DFT results

| formula | symmetry | system | method | remark | result |
|---|---|---|---|---|---|
| wurtzite AlN with 25% Sr and 25% Ge on the cation sublattice | - | fully relaxed, single Al₂₄Sr₁₂Ge₁₂N₄₈ SQS, single domain | HSE06 | the same calculation in r2SCAN+rVV10 missed its lab check | piezoelectric constant d33 4.0 pm/V; piezoelectric constant d31 -2.0 pm/V; piezoelectric constant d15 -3.2 pm/V; piezoelectric constant d33,f of a clamped film (along c) 2.60 pm/V |
| wurtzite ZnO | P6₃mc, hexagonal | cobalt substitutional on zinc (CoZn), neutral charge state, spin moment 3 μ_B, defect density 1×10²⁰ cm⁻³, orientationally averaged | PBEsol (partly with r2SCAN force constants) + T-matrix and Boltzmann transport | the same calculation in r2SCAN missed its lab check; leaves out scattering by the defect's spin or reorientation; the change in the bonds probably reaches beyond the atoms calculated; sensitive to a small gap between the defect's levels | reduction of the lattice thermal conductivity at 300 K 3.0 %; added thermal resistivity at 300 K 0.67 m K/kW |
| V₂N | P3̄1m, trigonal | bismuth substitutional on nitrogen (Bi(N)), most favorable crystallographically distinct site, rich conditions limited only by the pure elements or spontaneous vacancies, no other intermetallics or compounds included | PBEsol on r2SCAN geometries | not checked against measurements | solution energy (V-rich, Bi from bulk Bi) 7.64 eV; solution energy (N-rich, Bi from bulk Bi) 11.01 eV |
| rearranged form of bare monoclinic HfO2(001), then modified (O replaced by 2 Cl: 5.7 per nm²) | - | recoil ejection of HfCl from the surface, kick along the outward normal to the group HfCl as a whole, which has 2 Hf-O and 3 Hf-Cl bonds to the surface and whose Hf lies 2.26 Å below the highest atom, 1.06 nm² cell at 0 K, one trajectory after a recoil of 10.42 eV | r2SCAN molecular dynamics | may be off, as the trajectory didn't conserve energy well | angle of its flight from the normal (as the HfCl2O comes clear) 37 degrees; kinetic energy of its lateral motion (as the HfCl2O comes clear) 0.17 eV; kinetic energy of its rotation and vibration (as the HfCl2O comes clear) 1.03 eV; kinetic energy of the slab (as the HfCl2O comes clear) 2.31 eV; largest displacement in the slab (as the HfCl2O comes clear) 1.38 Å |
| Ge dangling bond (backed by two Si and one Ge) with added NH2 near the interface of SiO2 on relaxed Si0.5Ge0.5(001) | - | depth in Si₀.₅Ge₀.₅ = 0.9 Å, relative to interface 1 | HSE06 | one site in one model; the site was built around H, so may be tight; a lower structure may be missing; not checked against measurements | binding energy (positive if bound) relative to a free NH2 radical (charge 0 before and after) 3.10 eV; binding energy (positive if bound) relative to a free NH2 radical (Fermi level at the VBM of Si0.5Ge0.5) 3.10 eV; binding energy (positive if bound) relative to a free NH2 radical (Fermi level at mid-gap of Si0.5Ge0.5) 2.94 eV; binding energy (positive if bound) relative to a free NH2 radical (Fermi level at the CBM of Si0.5Ge0.5) 2.48 eV |
| reaction Al(CH3CH(CH2)CH3)3* + Ni(tmeda)Cl2* → Al(CH3CH(CH2)CH3)3Cl* + Ni(tmeda)Cl* on Al-terminated Ni2Al3(10-11) | - | tmeda: tetramethylethylenediamine | RPBE//rev-vdW-DF2 | this method puts whole depositions too far uphill | reaction energy (each species adsorbed separately) -0.90 eV |
| bare Co(0001) | - | ordered monolayer of the phosphonic acid C18H39O3P (R-PO(OH)2 → RPO3* + H2, R = octadecyl) | rev-vdW-DF2 | not checked against measurements; a small difference, which magnifies errors | reaction energy per added molecule (on going from 3.17 to 3.81 per nm², negative if favourable) -0.7 eV; reaction energy per added molecule (on going from 3.81 to 4.76 per nm², negative if favourable) -5.0 eV |
| gas-phase abstraction Rh(EtCp)(cod) + CH3 → Rh(cyclo[C(CHCH3)CHCHCHCH])(cod) + CH4 | - | cod: 1,5-cyclooctadiene | PW6B95-D3(BJ)//ωB97X-D3(BJ) | the same calculation in ωB97M-V missed its lab check on transition metals' reaction enthalpies | reaction enthalpy at 298 K -78.4 kJ/mol |
| cubic BAs | - | niobium substitutional on boron (NbB) | r²SCAN | - | distance from the Nb atom to its nearest neighbour, B (charge -2) 2.11 Å; displacement of the Nb atom from the lattice site (charge -2) 2.06 Å |
| the aqueous conversion of [Ce(C2H4NO2)3(H2O)3] (tricapped trigonal prismatic, doublet, ligand bound by 3 amine N and 3 carboxyl O) to [Ce(C2H4NO2)3(H2O)] (capped trigonal prismatic, doublet, ligand bound by 3 amine N and 3 carboxyl O) | - | balanced by liquid water; ligand, in any protonation state: glycinate | LC-ωPBE-D3(BJ)/SMD//B3LYP-D4 with no outer waters | not checked against measurements | standard Gibbs energy change at 25 °C -4.6 kJ/mol |
| α-GaN | - | hydrogen–lithium defect pair (Hᵢ–Li(Ga)), charge 0, spin 1/2, about Cs symmetry, nucleus: Ga with 4 N at 1.94 to 1.95 Å, 3.53 Å from the atom with the most spin | HSE06 | - | quadrupole coupling eQVzz/h of ⁶⁹Ga -1.86 MHz; field-gradient asymmetry η 0.76; net spin on the atom (in its Voronoi cell) -0.002 electrons; net s spin on the atom (in its PAW sphere) -0.001 electrons; net p spin on the atom (in its PAW sphere) -0.001 electrons; net d spin on the atom (in its PAW sphere) 0.001 electrons |
| ordered Hf₀.₅Zr₀.₅O₂ | Pc, monoclinic | fluorine–aluminum defect pair (FO–AlHf), polar orthorhombic phase, Hf and Zr in alternate (001) planes, charge -1, spin 1/2, on the O site with 2 Hf and 1 Zr at a mean 2.11 Å, about C1 symmetry, nucleus: Zr with 6 O at 2.05 to 2.25 Å and 1 F at 2.56 Å, with the most spin | r2SCAN on HSE06 geometries | hardly checked against measurements for such a metal; the orbital term is left out, and may be large; the isotropic part lacks core polarization; in a test radical the isotropic part was over 25% off the all-electron value | axial ⁹¹Zr hyperfine coupling b (A∥ = a + 2b) -13.7 MHz |
| short-circuited TaN(111)/Hf₀.₅Zr₀.₅O₂(001)/TaN(111) capacitor with a polar Pca2_1 film and Ta-terminated electrodes | - | 8 cation planes thick, ordered alloy, rock-salt TaN strained to fit the film, abrupt single-domain model, polarization counted from cubic fluorite, with 1/2 F added for each outermost cation at its top interface, polarized toward the top interface, planes counted from the interface that the polarization points away from | r2SCAN+rVV10 | not checked against measurements; an electrode reconstructed | density of states at the Fermi level in cation plane 7 0.029 per eV per cation; density of states at the Fermi level in cation plane 8 0.13 per eV per cation |
| amorphous InGaZnO₄ with 6.9 OH/nm² | - | band of the In-O stretch of O bonded to Ga, In and Sn (mixed with the Sn-O stretch of O bonded to Ga, In and Sn; one mode per cell) at the reacting site before the step O-SnMe3* + H2O → O-SnMe2(OH)* + CH4 (earlier: SnMe4 binds at O-H and loses Me as CH4), 1.2 nm² supercell | rev-vdW-DF2 | such values missed their lab check in r2SCAN+rVV10; one small patch, and a learned potential made the glass | harmonic wavenumber 510 cm-1 |
| aqueous etch step in which HF₂⁻ breaks the Si-O bond of the Si(CH₂CH₂CF₃)(CH₃)₂-OSiH₃ cluster (a model for a silylated oxide or low-k layer) | - | associative attack at 1 molar etchant, with 3 more water molecules included explicitly | r2SCAN-D4/SMD//B3LYP-D4 | this method missed its lab check | Gibbs energy of the reactant complex relative to the separated reactants (25 °C) 33.0 kJ/mol; Gibbs energy of the first transition state relative to the separated reactants (Si-F forms and 2 H transfers, 25 °C) 84.2 kJ/mol; Gibbs energy of the intermediate relative to the separated reactants (adduct, 25 °C) 77.9 kJ/mol; Gibbs energy of the second transition state relative to the separated reactants (Si-O breaks and H transfer, 25 °C) 82.2 kJ/mol; Gibbs energy of the product complex relative to the separated reactants (25 °C) 25.5 kJ/mol |
| TaB₂ | P6/mmm, hexagonal | vacancy-assisted gold migration, substitutional on the Ta site, paired with V_Ta | PBEsol on r2SCAN geometries | the same calculation in r2SCAN missed its lab check | activation energy of diffusion at a fixed vacancy concentration 4.97 eV |
| tetragonal (P42/nmc) HfO2 with Sr on 3.12% of the cation sites and Mo on 3.12% of the cation sites | - | stress-free, one quasi-random Hf30SrMoO64 cell | LDA | the same calculation in r2SCAN+rVV10 missed its lab check; the cell is held, and may deform if free; linear only in small fields | mean static permittivity (at fixed strain) 47.5; lowest principal static permittivity (at fixed strain) 21.3; middle principal static permittivity (at fixed strain) 47.1; highest principal static permittivity (at fixed strain) 74.1 |
| Cu(111) surface reaction between an adsorbed hfac ligand and H₂O₂* that produces H(hfac)* and OOH* | - | Hhfac: hexafluoroacetylacetone (enol), hfac: hexafluoroacetylacetonate | optB88-vdW//rev-vdW-DF2 | the same calculation in rev-vdW-DF2 missed its lab check; a lower minimum lies just before the saddle; the top lies below the separated reactants or products | activation barrier from the separately adsorbed reactants -0.04 eV |
| acid hydrolysis of the Si-C bond of Si(OH)₃-C₂H₅ by H₃O⁺ in water (cluster model of an as-deposited or plasma-treated low-k film) | - | dissociative route in 1 M etchant with 3 extra explicit solvent waters | ωB97M-V/SMD//B3LYP-D4 | this method missed its lab check; probably too high, as the hydronium must stay beside the bond | Gibbs energy of the reactant complex relative to the separated reactants (25 °C) 28.8 kJ/mol; Gibbs energy of the first transition state relative to the separated reactants (Si-C breaks and H transfer, 25 °C) 171.1 kJ/mol; Gibbs energy of the intermediate relative to the separated reactants (with the bond broken and nothing in its place, 25 °C) 127.8 kJ/mol; Gibbs energy of the product complex relative to the separated reactants (25 °C) -58.3 kJ/mol |
| initially bare rutile TiO2(110), after replacing 2.6 O per nm² by S | - | 1.15 nm² cell | r2SCAN+rVV10 | sensitive to the slab's thickness | mean Bader charge before the modification (surface Ti bonded to 1 S of the added atoms) 2.34 e; mean Bader charge after the modification (surface Ti bonded to 1 S of the added atoms) 2.25 e; mean length of the intact back bonds to O before the modification (surface Ti bonded to 1 S of the added atoms) 1.997 Å; mean length of the intact back bonds to O after the modification (surface Ti bonded to 1 S of the added atoms) 1.961 Å |
| a-In–Ga–Zn–O with cation ratio In:Ga:Zn = 1:3:6 | - | O atom (bonded to 1 Ga and 3 Zn; 3.04 Å from the defect) at an O vacancy with one H 2.5 Å away (charge -1; as H on metal; the missing O was bonded to 1 Ga and 2 Zn; the metals nearest to the vacant site are Zn at 1.3 Å, Ga at 1.7 Å, Ga at 2.8 Å, Zn at 2.9 Å and Zn at 3.4 Å) | r²SCAN | such values missed their lab check; a learned potential made the glass; metals trap two of the electrons, and in HSE06 such forms are almost never as stable as charge +1; the sign means little, as η is near 1 | quadrupole coupling C_Q of ¹⁷O 2.93 MHz; field-gradient asymmetry η 0.91 |
| formation of Al(GeH₂Cl)Cl₂ from AlCl₃ and GeH₂ via gas-phase insertion | - | - | transition-state theory with Eckart tunneling on ωB97M-V//ωB97X-D3(BJ) | this method missed its lab check on rates; in ωB97M-V at 300 °C it's limited by collisions, so only an upper bound; overstated, as the saddle lies below the reactants; may be far slower at low pressure | log10 of the reaction probability per collision (100 °C, high-pressure limit) 0.0; log10 of the reaction probability per collision (200 °C, high-pressure limit) 0.0; log10 of the reaction probability per collision (300 °C, high-pressure limit) 0.0; log10 of the reaction probability per collision (400 °C, high-pressure limit) 0.0 |
| substitutional B on the Ta site in amorphous Ta₃₉Al₁₄N₄₇ | - | mean across local environments, one per site | RPBE on r2SCAN geometries | not checked against measurements; a learned potential made the glass | substitution energy (against bulk B and bulk Ta) 1.53 eV |
| aqueous Si(GeH₃)(OH)F-GeH₃ + HF₂⁻ reaction (Si–Ge cleavage, SiGe cluster model) | - | associative attack at 1 molar etchant, with 3 more water molecules included explicitly | ωB97M-V/SMD//B3LYP-D4 | this method missed its lab check; the vibrations don't confirm a saddle; ωB97M-V's barriers for Ge and SiGe are far above those from measured etch rates | Gibbs energy barrier at 25 °C (largest rise from the reactants or any minimum reached first) 35.1 kJ/mol; log10 of the Eyring rate per bond in s⁻¹ (25 °C, 1 mol/L of etchant) 6.6; log10 of the second-order Eyring rate constant per bond in L mol⁻¹ s⁻¹ (25 °C, dilute limit) 6.6 |
| 4H-SiC | - | carbon–carbon defect pair (Cᵢ–C(Si)), 4H polytype, charge -1, spin 1/2, on the quasi-cubic site of Si, about Cs symmetry, nucleus: C with 1 C at 1.58 Å and 3 Si at 1.84 to 1.94 Å, 2.4 Å from the atom with the most spin, mean of 2 alike | HSE06 | - | principal ¹³C hyperfine value (smallest in size) 41.1 MHz; principal ¹³C hyperfine value (middle in size) 41.7 MHz; principal ¹³C hyperfine value (largest in size) 53.3 MHz; core-polarization part of the isotropic ¹³C hyperfine coupling -3.19 MHz |
| amorphous In-Zn oxide (In:Zn = 2:1) | - | Zn atom (bonded to 5 O; 3.85 Å from the defect) at an O vacancy holding two H (charge +2; as one H on metal and a hydroxyl; the missing O was bonded to 4 In; nearest metals In at 1.9 Å, In at 2.0 Å, In at 2.4 Å, In at 2.6 Å and In at 3.3 Å) | r²SCAN | such values missed their lab check; a learned potential made the glass; includes a lasting rearrangement of the glass | quadrupole coupling C_Q of ⁶⁷Zn -15.3 MHz; field-gradient asymmetry η 0.80 |
| a-In–Ga–Zn–O with cation ratio In:Ga:Zn = 5:1:6 | - | Zn atom (bonded to 4 O; 3.70 Å from the defect) at interstitial H (charge -1; as a hydroxyl; nearest metals Zn at 2.4 Å, Zn at 2.4 Å, In at 2.6 Å, In at 2.7 Å and Ga at 3.1 Å) | HSE06 on r2SCAN geometries | such values missed their lab check; a learned potential made the glass; it may ionize in a larger cell; metals trap two of the electrons, and in HSE06 such forms are almost never as stable as charge +1 | quadrupole coupling C_Q of ⁶⁷Zn 18.8 MHz |
| initially bare tetragonal SrTiO3(001), SrO-ended, after replacing 7.4 O per nm² by 2 F each | - | 1.21 nm² cell | HSE06//r2SCAN+rVV10 | a rebuilt layer, which a real surface needn't reach | shift of the vacuum level from the unmodified surface (against the potential deep in the slab) 2.92 eV |
| AlN (0001) face with adsorbed fluorine (F/top-layer Al atomic ratio = 0.75) | - | surface Al atom (bonded to 3 N, and to C of the adsorbate; 1.8 Å below the adsorbate-free surface's top heavy atom) beside intact adsorbed CO, adsorption density 1.00 nm⁻² | r2SCAN+rVV10 | the slab has an unscreened polarization field; a bond of the surface opens | shortest bond length Al-N 1.87 Å; longest bond length Al-N 1.88 Å; bond length Al-C (to the adsorbate) 2.12 Å |
| fluorinated bixbyite In₂O₃(111), F areal density 3.4 × 10¹⁴ cm⁻² | - | reaction In* + 3 F* + 3 Hdmae(g) → In vacancy + In(dmae)3(g) + 3 HF(g) (dmae = 2-dimethylaminoethoxide) at a top In atom (originally bonded to 3 O and 3 F), surface unit cell of 1.78 nm² | rev-vdW-DF2//r2SCAN+rVV10 | r2SCAN+rVV10 missed its lab check on which materials etch | overall reaction energy per atom removed 4.81 eV |
| non-crystalline La₂Si₂O₇ | - | reaction La-O + H2S → La-SH + H-O of one molecule with one La-O bond, at one 2.64 Å bond picked for a low transition state and for a low product, with the attacked La bonded to 9 O, and the leaving O to 3 La at angles of 95° and 138° to the bond, at the transition state | r2SCAN+rVV10 | a learned potential made the glass; other bonds change too; the attacked bond doesn't fully break | imaginary wavenumber with the rest of the glass held still 99 cm-1; distance from the attacked La to the leaving O 2.86 Å; distance from the attacked La to the molecule's S 3.55 Å; distance from the molecule's S to the transferred H 1.35 Å; distance from the leaving O to the transferred H 2.17 Å |
| amorphous ZrO2 on amorphous Al2O3 | - | Zr atom (bonded to 6 O at 2.06 to 2.26 Å; 2.4 Å from the defect's centre; 4.7 Å into the amorphous ZrO2 from the interface) at an O vacancy (charge +2; 5.7 Å into the amorphous ZrO2 from the interface) in a stack | r2SCAN ΔSCF on HSE06 geometries | atoms' shifts narrowly missed their lab check; one small model of the interface; includes a wider rearrangement of the stack | core-level Zr 3d binding-energy shift (relative to the mean line inside the amorphous ZrO2 without the defect) 0.45 eV |